At the DFT-r2SCAN level, O solute atom at the Σ3 (111) symmetric tilt grain boundary about [11̄0] in fcc Cu (areal solute density 1/0.66 nm⁻²) (remark: not checked against measurements) shows a solute energy at the most stable free-surface site on either side of the fracture, relative to interstitial solution in bulk Cu (negative = segregates) of -1.88 eV.

At the rev-vdW-DF2 level, the band of the rock of SiH2 bonded to C and Ge (mixed with the rock of CH3 bonded to Si; one mode per cell) at the reacting site after the step SiH3CH3(g) → SiH2CH3* + H* (at the two atoms of one dimer (bare Ge and bare Ge)) on otherwise H-covered Si(001)-2×1 (2.4 nm² cell) (remark: the product may have lower forms) shows an ω_harm of 420 1/cm.

According to transition-state theory on HSE06-D3(BJ)//r2SCAN+rVV10, MoCl5 adsorbed on a full inhibitor layer of iodoethane (bound by EtI + H* → C2H5* + HI; 4.5 per nm²) on a-Al₂O₃ slab with 7.2 surface OH per nm² (in-plane cell area 1.11 nm²) (remark: not checked against measurements; one patch of a glass that a learned potential made; the slab has a lower form; with estimated vibrations) has an Arrhenius desorption activation energy of the intact molecule at 400 °C of 1.19 eV, a base-10 logarithm of the rate constant for desorption of the intact molecule in s⁻¹ at 250 °C of 7.9, a base-10 logarithm of the rate constant for desorption of the intact molecule in s⁻¹ at 400 °C of 10.5 and a base-10 logarithm of the rate constant for desorption of the intact molecule in s⁻¹ at 550 °C of 12.1.

According to RPBE on r2SCAN geometries, an extra W atom in amorphous TaB2 (relaxed from the largest voids, mean over sites) (remark: not checked against measurements; a learned potential made the glass; the glass settled further at some sites) has a solution energy relative to bulk W of 0.52 eV.

At the RPBE//r2SCAN+rVV10 level, the etch step (*N)2(*NH)SiF + NH3(g) → (*N)2SiF(NH2)···*NH2 (NH3 adding across the Si-N back bond (to *NH)) on β-phase Si₃N₄ (0001) surface functionalized with NH₂ at 6.0 groups/nm² and NH at 6.0 groups/nm² (A_cell = 1.50 nm²) (remark: not checked against measurements) shows an E_ads = E(surface + reactant) − E(surface) − E(reactant) of -0.08 eV and an energy change on forming the product from the separated reactants of 2.01 eV.

According to r2SCAN+rVV10, the etch step (*O)Si(OH)3 + HCOOH(g) → *OH + Si(OCHO)(OH)3(g) (HCOOH breaking the last Si-O back bond; once the site has reacted with 2 H2O) on single-silanol-terminated (101) surface of α-cristobalite SiO₂ with a hydroxyl density of 4.9 nm⁻² (A_cell = 1.63 nm²) (remark: charges from the smooth valence density) has an AIM atomic charge of the reacting Si at the TS geometry of 3.21 e and an AIM atomic charge of the reacting H at the TS geometry of 0.71 e.

According to r2SCAN+rVV10, La,Ga-codoped polar orthorhombic (Pca2_1) ZrO₂ with La on 3.12% and Ga on 3.12% of the cation sites and compensating vacancies on 1.56% of the O sites (zero pressure, one Zr₃₀LaGaO₆₃ SQS) has a mean atomic charge of La from Bader analysis of 2.12 e, a mean atomic charge of Zr from Bader analysis of 2.68 e, a mean atomic charge of Ga from Bader analysis of 1.99 e and a mean atomic charge of O from Bader analysis of -1.34 e.

At the DFT-r2SCAN level, a Ru substitutional (RuNb) in Nb in Im3̄m shows a partial charge on ruthenium from Bader analysis of -1.48 e, a Ru site moment, m(Ru) of 0.0 μB, a trace of the relaxation volume tensor of -5.4 Å3 and a minimum Ru-Nb distance of 2.80 Å.

According to DFT-r2SCAN, Al at the symmetric [11̄00] tilt grain boundary with (112̄3) boundary plane in hcp Ru (on the Ru site under the strongest compression, 1 solute/0.83 nm²) (remark: this method missed its lab check) has an E_seg relative to a substitutional site in bulk Ru (negative if bound) of -0.19 eV.

According to binary-encounter-Bethe (BEB) theory on Hartree-Fock orbitals with an ωB97M-V threshold, gaseous BEtCl (name: chloro(ethyl)boron) (remark: not checked against measurements) has a rate coefficient for ionization by electron impact (Maxwell–Boltzmann distribution, k_BT_e = 2 eV) of 3.7e-16 m³/s, a rate coefficient for ionization by electron impact (Maxwell–Boltzmann distribution, k_BT_e = 3 eV) of 2.4e-15 m³/s, a rate coefficient for ionization by electron impact (Maxwell–Boltzmann distribution, k_BT_e = 5 eV) of 1.4e-14 m³/s and a rate coefficient for ionization by electron impact (Maxwell–Boltzmann distribution, k_BT_e = 10 eV) of 7.3e-14 m³/s.

According to r2SCAN molecular dynamics, one impact of a neutral 35 eV Ar atom on clean (1̄11) surface of monoclinic HfO₂ (incident along the normal, aimed at a point 0.1 Å from the highest Hf atom, on a line that passes 1.69 Å from O at the top and 0.10 Å from Hf 0.9 Å below the top, slab at 0 K, depths below the host's highest atom, negative above it) (remark: one trajectory, not a mean) has an E_kin of the projectile at 1 fs of 35.02 eV, an E_kin of the projectile at 6 fs of 35.04 eV, an E_kin of the projectile at 11 fs of 34.95 eV, an E_kin of the projectile at 16 fs of 34.00 eV, an E_kin of the projectile at 21.2 fs of 26.25 eV and an E_kin of the projectile at 26.2 fs of 2.29 eV.

According to DFT-HSE06, an O vacancy holding two H (charge +1; as H2; the missing O was bonded to 2 In, 1 Ga and 1 Zn; nearest metals Zn at 2.2 Å, Ga at 2.3 Å, In at 2.6 Å, In at 2.6 Å and Ga at 3.2 Å) in amorphous InGaZnO4 of low density (4.75 g/cm³) (remark: not checked against measurements; a learned potential made the glass) has a relative energy E_rel (zero at the mean of the two neighboring charge states, positive for a never-stable form) of 1.71 eV.